Computed values

We ran GGA-PBEsol on Al_Zn in rhombohedral MgZnTe₂ [#160] (1 in 7) (remark: doubtful: the moment doesn't fit the electron count, so bands are partly filled on this k-mesh) and found that its net spin moment of the cell is 0.554 μB and its largest spin moment on one atom is 0.065 μB.